DFT results

amorphous ZrF4, reaction Zr* + 4 F* + 3 Zn(C2H5)2(g) → Zr vacancy + ZrF(C2H5)3(g) + 3 ZnF(C2H5)(g) at a top Zr atom (originally bonded to 6 F), 1.39 nm² cell; RPBE//r2SCAN+rVV10 (remark: r2SCAN+rVV10 missed its lab check on which materials etch; one site of one small amorphous model); net reaction energy per atom removed: 5.17 eV
(10$\bar{1}$0)-oriented LaCl$_3$ surface, reaction La* + 3 Cl* + 2 PF3(g) → La vacancy + LaCl3(PF3)2(g) at a top La atom (originally bonded to 8 Cl), surface area of 1.96 nm² per cell; ωB97M-V//r2SCAN+rVV10 (remark: not checked against measurements); net reaction energy per atom removed: 4.71 eV
β-ZrF$_4$(100) bearing one additional ZrF$_4$ unit, reaction Zr* + 4 F* + 2 HCOOH(g) → ZrF2(HCOO)2(g) + 2 HF(g) at the added Zr atom (originally bonded to 6 F), surface area of 1.54 nm² per cell; HSE06-D3(BJ)//r2SCAN+rVV10 (remark: r2SCAN+rVV10 missed its lab check on which materials etch); net reaction energy per atom removed: 2.07 eV
sixfold-coordinated site on the α-AlF$_3$ (01$\bar{1}$2) surface, reaction Al* + 3 F* + 3 HCOOH(g) → Al vacancy + Al(HCOO)3(g) + 3 HF(g) at a top Al atom (originally bonded to 6 F), surface area of 1.92 nm² per cell; HSE06-D3(BJ)//r2SCAN+rVV10 (remark: r2SCAN+rVV10 missed its lab check on which materials etch); net reaction energy per atom removed: 5.15 eV
bulk solid PbF$_2$ (space group Fm-3m), etch reaction PbF2(s) + 2 CH4(g) → Pb(CH3)2(g) + 2 HF(g); ωB97M-V//r2SCAN+rVV10 (remark: only r2SCAN+rVV10 has a lab check's verdict); net reaction energy per atom removed: 5.44 eV
fluorinated ($\bar{1}$11)-oriented slab of monoclinic HfO$_2$ with 18.3 × 10¹⁴ fluorine atoms per cm², reaction Hf* + 4 F* + NMe3(g) → Hf vacancy + HfF4(NMe3)(g) at a top Hf atom (originally bonded to 6 F; already out on the surface, 6.3 Å from its lattice site), reconstructed surface, 1.31 nm² cell; RPBE//r2SCAN+rVV10 (remark: not checked against measurements; the surface has many rebuilt forms, and lower ones may exist; the surface is metastable, as it has a lower form); net reaction energy per atom removed: 0.28 eV
bulk solid SnF$_4$ (space group I4/mmm), etch reaction SnF4(s) + N2H4(g) → SnF4(N2H4)(g); HSE06-D3(BJ)//r2SCAN+rVV10 (remark: only r2SCAN+rVV10 has a lab check's verdict); net reaction energy per atom removed: 0.44 eV